Simulation summary

Within PET-OMat-S (machine-learned potential), Hg3MgSe4 in R3m is found to have an elastic constant C44 of 12.81 GPa, a polycrystalline Poisson's ratio ν (Hill average) of 0.341, a polycrystalline longitudinal elastic wave velocity v_l of 3.070 km/s, a polycrystalline transverse sound velocity of 1.507 km/s and a Debye temperature (elastic) of 162.5 K. Within r²SCAN, Mn3Si in P63/mmc (remark: not the ground state; doubtful) is found to have an elastic constant C44 of 82.89 GPa, a polycrystalline Poisson's ratio ν (Hill average) of 0.254, a polycrystalline longitudinal elastic wave velocity v_l of 6.185 km/s, a polycrystalline transverse sound velocity of 3.551 km/s and a Debye temperature (elastic) of 499.5 K. MgPdCuSi in F-43m was studied in PBEsol, where its elastic constant C44 equals 47.96 GPa, its polycrystalline Poisson's ratio ν (Hill average) equals 0.400, its polycrystalline longitudinal elastic wave velocity v_l equals 5.019 km/s, its polycrystalline transverse sound velocity equals 2.045 km/s and its Debye temperature (elastic) equals 287.9 K. V2CuAl in P4/mmm was studied in PET-OMat-S (machine-learned potential), where its elastic constant C44 equals 112.5 GPa and its polycrystalline Poisson's ratio ν (Hill average) equals 0.298. Within PBEsol, ZrAu2Al in Fm-3m is found to have an elastic constant C44 of 37.14 GPa, a polycrystalline Poisson's ratio ν (Hill average) of 0.431, a polycrystalline longitudinal elastic wave velocity v_l of 3.893 km/s, a polycrystalline transverse sound velocity of 1.354 km/s and a Debye temperature (elastic) of 175.7 K. Within HSE06, MgNiCuSn in F-43m is found to have an elastic constant C44 of 75.39 GPa, a polycrystalline Poisson's ratio ν (Hill average) of 0.312, a polycrystalline longitudinal elastic wave velocity v_l of 4.763 km/s, a polycrystalline transverse sound velocity of 2.490 km/s and a Debye temperature (elastic) of 335.5 K. Y4Ti4Sn3Ge in I4mm was studied in PET-OMat-S (machine-learned potential), where its elastic constant C44 equals 38.85 GPa, its polycrystalline Poisson's ratio ν (Hill average) equals 0.287, its polycrystalline longitudinal elastic wave velocity v_l equals 4.640 km/s, its polycrystalline transverse sound velocity equals 2.537 km/s and its Debye temperature (elastic) equals 294.2 K. Within SevenNet-0 (machine-learned potential), Al2Se5 in I4/m is found to have an elastic constant C44 of 16.09 GPa, a highest Γ-point phonon frequency of the simulation cell of 365.6 cm^-1, a polycrystalline Poisson's ratio ν (Hill average) of 0.176, a polycrystalline longitudinal elastic wave velocity v_l of 2.921 km/s, a polycrystalline transverse sound velocity of 1.831 km/s and a Debye temperature (elastic) of 201.6 K. Within PET-OMAD-S (machine-learned potential), YCuAu2 in P4/mmm is found to have an elastic constant C44 of 25.53 GPa, a polycrystalline Poisson's ratio ν (Hill average) of 0.409, a polycrystalline longitudinal elastic wave velocity v_l of 3.284 km/s, a polycrystalline transverse sound velocity of 1.289 km/s and a Debye temperature (elastic) of 164.8 K. Within PBEsol, Cu2MgGeTe4 in I-42m is found to have an elastic constant C44 of 25.98 GPa, a polycrystalline Poisson's ratio ν (Hill average) of 0.332, a polycrystalline longitudinal elastic wave velocity v_l of 3.765 km/s, a polycrystalline transverse sound velocity of 1.889 km/s and a Debye temperature (elastic) of 208.1 K. In2AlNAs2 in I-4m2 was studied in PBEsol, where its elastic constant C44 equals 42.55 GPa, its polycrystalline Poisson's ratio ν (Hill average) equals 0.313, its Vickers hardness H_V from an empirical formula equals 5.090 GPa, its polycrystalline longitudinal elastic wave velocity v_l equals 4.805 km/s, its polycrystalline transverse sound velocity equals 2.505 km/s and its Debye temperature (elastic) equals 299.4 K. Within MACE-MPA-0 (machine-learned potential), TaZnGaAl in I-4m2 is found to have an elastic constant C44 of 90.83 GPa, a polycrystalline Poisson's ratio ν (Hill average) of 0.243, a polycrystalline longitudinal elastic wave velocity v_l of 5.319 km/s, a polycrystalline transverse sound velocity of 3.099 km/s and a Debye temperature (elastic) of 411.4 K. Within MACE-MPA-0 (machine-learned potential), ZrAgSn in P6_3mc is found to have an elastic constant C44 of 62.69 GPa, a polycrystalline Poisson's ratio ν (Hill average) of 0.275, a polycrystalline longitudinal elastic wave velocity v_l of 4.233 km/s, a polycrystalline transverse sound velocity of 2.357 km/s and a Debye temperature (elastic) of 281.6 K. Sc2PbTiO6 in R3 was studied in MACE-MPA-0 (machine-learned potential), where its elastic constant C44 equals 45.70 GPa, its polycrystalline Poisson's ratio ν (Hill average) equals 0.327, its polycrystalline longitudinal elastic wave velocity v_l equals 6.092 km/s, its polycrystalline transverse sound velocity equals 3.090 km/s and its Debye temperature (elastic) equals 440.3 K. Within PET-OMat-S (machine-learned potential), TiNi2Si2 in P4/mbm is found to have an elastic constant C44 of 38.94 GPa, a polycrystalline Poisson's ratio ν (Hill average) of 0.334, a polycrystalline longitudinal elastic wave velocity v_l of 6.533 km/s, a polycrystalline transverse sound velocity of 3.265 km/s and a Debye temperature (elastic) of 472.2 K. Pd2Au2Al in I4/mmm was studied in PET-OMAD-S (machine-learned potential), where its elastic constant C44 equals 63.29 GPa, its polycrystalline Poisson's ratio ν (Hill average) equals 0.390, its polycrystalline longitudinal elastic wave velocity v_l equals 3.977 km/s, its polycrystalline transverse sound velocity equals 1.690 km/s and its Debye temperature (elastic) equals 229.4 K.